DFT results

| crystal | symmetry | case | functional | remark | result |
|---|---|---|---|---|---|
| Pt2Si3Ta | - | slab cut parallel to the (010) plane, ~9 Å thick, indexed on the ordered crystal's axes | DFT (PBEsol) | - | mean density of states in a window of roughly ±0.2 eV centred on E_F 0.423 states/eV per atom |
| Hf3Zn2(110) | P4/mmm | 9.1 Å thick film | MVS | - | mean density of states in a window of roughly ±0.2 eV centred on E_F 0.785 states/eV per atom |
| PtAgBi2 | P-3m1 | (10-10) surface, 7.7 Å film | mBEEF | doubtful: it includes the strain energy of another functional's geometry | surface energy per unit area 0.55 J/m^2 |
| Hg2MgTe3 | Cm | selenium substituting for tellurium (Se_Te) (next to 2 Hg and 2 Mg), 1 out of 18 | MS1 | doubtful: it includes the strain energy of another functional's geometry | substitutional energy -0.32 eV |
| Cd5OS4 | I-4m2 | (100) surface, 8.1 Å film | hybrid DFT (HSE06) | - | avg. NN distance r_NN 2.389 Å; shortest nearest-neighbor distance 2.140 Å |
| AlHf9In2 | P4/mmm | neutral aluminum antisite on the indium site (Al_In), 24-atom simulation cell | hybrid DFT (HSE06) | - | mean density of states in a window of roughly ±0.4 eV centred on E_F 0.668 states/eV per atom |
| AgBiCu4 | F-43m | magnesium substituting for silver (Mg_Ag), 1 out of 4 | rev-vdW-DF2 | doubtful | mean density of states in a window of roughly ±0.4 eV centred on E_F 0.287 states/eV per atom |
| Ir2CoNiAl4 | P4/mmm | Fe substituting for Ni, 1 in 4 | hybrid DFT (HSE06) | - | mean density of states in a window of roughly ±0.4 eV centred on E_F 0.191 states/eV per atom; DOS spin polarization near E_F 20.96 %; total spin moment m_s of the cell 4.227 Bohr magnetons; max. atomic spin moment m_s 1.399 Bohr magnetons |
| S8SnVW2 | Cm | tantalum substituting for tungsten (Ta_W) (site 1 of 2), 1 out of 4 | r2SCAN+rVV10 | - | mean density of states in a window of roughly ±0.4 eV centred on E_F 0.357 states/eV per atom; DOS spin polarization near E_F -20.57 %; total spin moment m_s of the cell 2.566 Bohr magnetons; max. atomic spin moment m_s 1.253 Bohr magnetons |
| ZrCo4Ge6 | I-42m | (001) surface, 12.8 Å film | N12 | - | mean density of states in a window of roughly ±0.2 eV centred on E_F 0.483 states/eV per atom |
| Sb4S2SeTe3 | Cm | - | HSE06+D3(BJ) | - | theoretical E_g (direct) 0.987 eV |
| In5AlAs3Sb3 | Pm | neutral In-on-As antisite (site 1 of 3), 24-atom cell | hybrid DFT (HSE06) | doubtful | total spin moment m_s of the cell 0.000 Bohr magnetons |
| Al4As2NP | I-42m | - | DFT (PBEsol) | - | theoretical VBM–CBM gap 0.47 eV |
| HfS2TaTe2 | P3m1 | neutral tellurium vacancy (V_Te) (next to 3 Ta), 24-atom simulation cell | r2SCAN+D3(BJ) | - | average nearest-neighbor outward relaxation at the defect site 0.358 Å; largest displacement of a host atom 0.442 Å |
| MgPbSe6Sn4 | P2/m | - | HSE12s | doubtful: the k-points may have missed a band edge, or a crossing of bands | theoretical energy separation between the highest filled and lowest empty states 0.025 eV |
| LaO4Sb(001) | C2/c | 6.1 Å thick film | hybrid DFT (HSE06) | - | theoretical E_g (direct) 3.802 eV |